Crystal; Symmetry; Method; K_0 [GPa]
yellow indium monochloride; -; r²SCAN+rVV10; 20
Cu2 F2 H3 K1 O8 P2; C2/m; r²SCAN; 47
CaTbFeCoSi4; P21/m; r²SCAN; 105
Bi1 Li1 Pt1; P63/mmc; r²SCAN+rVV10; 91